Simulation summary

Crystal & Space group & Theory & Result \\
\hline
tetragonal Y4Rh & I41/amd & r2SCAN meta-GGA & mean Bader charge on yttrium atoms 0.80 e; mean Bader charge on rhodium atoms -3.06 e \\
monoclinic Ca3AgSi3 & C2/m & r2SCAN meta-GGA & mean Bader charge on calcium atoms 1.36 e; mean Bader charge on silver atoms -0.66 e; mean Bader charge on silicon atoms -1.14 e \\
Rb3TeF8 & I-42m & r2SCAN meta-GGA & mean Bader charge on rubidium atoms 0.92 e; mean Bader charge on tellurium atoms 3.15 e; mean Bader charge on fluorine atoms -0.74 e \\
SrAsS3 & P21/c & r2SCAN+rVV10 & mean Bader charge on strontium atoms 1.58 e; mean Bader charge on arsenic atoms 0.92 e; mean Bader charge on sulfur atoms -0.83 e \\
monoclinic LiTlPuCl5 & C2/c & r2SCAN+U & mean Bader charge on lithium atoms 0.91 e; mean Bader charge on thallium atoms 0.80 e; mean Bader charge on plutonium atoms 2.08 e; mean Bader charge on chlorine atoms -0.76 e \\
Y2Pd4CuSb3 & P-4m2 & r2SCAN meta-GGA & mean Bader charge on yttrium atoms 1.78 e; mean Bader charge on palladium atoms -0.77 e; mean Bader charge on copper atoms 0.00 e; mean Bader charge on antimony atoms -0.17 e \\
tetragonal Hf3Au4Sn4 & I-42m & r2SCAN meta-GGA & mean Bader charge on hafnium atoms 1.78 e; mean Bader charge on gold atoms -1.55 e; mean Bader charge on tin atoms 0.22 e \\
monoclinic Na3NpHf2N6 & C2/m & r2SCAN meta-GGA & mean Bader charge on sodium atoms 0.85 e; mean Bader charge on neptunium atoms 2.38 e; mean Bader charge on hafnium atoms 2.39 e; mean Bader charge on nitrogen atoms -1.62 e \\